Simulation summary

* RuS, neutral Ru vacancy in a sheet, 36-atom cell: r2SCAN+SOC density of states within about 0.4 eV of the Fermi level 0.314 states/eV per atom
* BaNiSb (P2$_{1}$3), (110) surface plane, d$_{slab}$ = 9.7 Å: DFT-r2SCAN mean distance to the nearest neighbour 2.646 Å, distance between the film's outermost nuclei 8.924 Å, shortest distance between two atoms 2.377 Å
* Mg$_{2}$AgO$_{6}$I (R3), neutral iodine-on-magnesium antisite defect (I$_{\mathrm{Mg}}$) (site 1 of 2), 40-atom supercell, elemental reference states: DFT-PBEsol formation energy 6.9 eV
* FeCoNi (Pnma), (001) surface plane, d$_{slab}$ = 11.2 Å: DFT-r2SCAN (remark: doubtful: the cells may differ in a second way, such as a distortion that only some of them made, so their differences needn't come from the stated change) work function 4.0 eV